First-principles data

DFT-r2SCAN predicts that Al at the Σ17 (530)[001] symmetric tilt grain boundary in bcc Mo (1.15 solute atoms per nm²) (remark: this method missed its lab check) has a minimum segregation energy over all sites, relative to the most stable bulk Mo site (negative if bound) of -0.16 eV.